Calculated properties

| Crystal | Space group | Case | Functional | Remark | Result |
|---|---|---|---|---|---|
| rhombohedral InGaNSb | R3m | - | DFT (PBE) | doubtful: it includes the strain energy of another functional's geometry | E_form 0.10 eV/atom |
| Ir2P | Fm-3m | (111) surface, 16.1 Å film | DFT (PBE) | doubtful | electronic density of states near the Fermi level (within about 0.2 eV) 0.359 states/eV per atom |